Computed values

Crystal & Functional & Remark & Energy of a form that breaks surface bonds, relative to the lowest intact form [eV] \\
\hline
a 2-atom Nb cluster on α-cristobalite SiO2(101) with 2.4 OSiMe3 and 2.4 OH per nm² & r2SCAN+rVV10 & this method missed its lab check; reactions weren't searched for, so a lower one may exist & -3.14 \\